r2SCAN molecular dynamics run on bare Pd(110) surface, recoil ejection of Pd from the surface, kick along the outward normal to the Pd atom, which has 7 Pd-Pd bonds to the surface and is outermost, 0.86 nm² cell at 0 K, one trajectory after a recoil of 5.061 eV finished: force pulling the Pd back (at 17.2 fs) = 1.64 eV/Å, force pulling the Pd back (at 36.91 fs) = 1.83 eV/Å, force pulling the Pd back (at 59.46 fs) = 1.74 eV/Å, force pulling the Pd back (at 81.36 fs) = 1.46 eV/Å, force pulling the Pd back (at 113 fs) = 1.10 eV/Å, force pulling the Pd back (at 148.98 fs) = 0.71 eV/Å